K3NpMo2O10 (P-1) / r²SCAN shifted to the HSE06 gap / E<sub>onset</sub> (direct absorption, α = 1/μm): 3.96 eV / theoretical optical absorption onset relative to E<sub>g</sub>: 0.00 eV / E<sub>onset</sub> (direct absorption, α = 10/μm): 6.32 eV / direct absorption coefficient at 589 nm: 0.00 per μm / limiting efficiency of a 0.5-micrometre-thick solar cell based on the direct absorption spectrum: 0.0 %
SrMn(SeO3)2 (P21/c) / r²SCAN+U shifted to the HSE06 gap / E<sub>onset</sub> (direct absorption, α = 1/μm): 4.89 eV / theoretical optical absorption onset relative to E<sub>g</sub>: 0.01 eV / E<sub>onset</sub> (direct absorption, α = 10/μm): 5.39 eV / direct absorption coefficient at 589 nm: 0.00 per μm / limiting efficiency of a 0.5-micrometre-thick solar cell based on the direct absorption spectrum: 0.0 %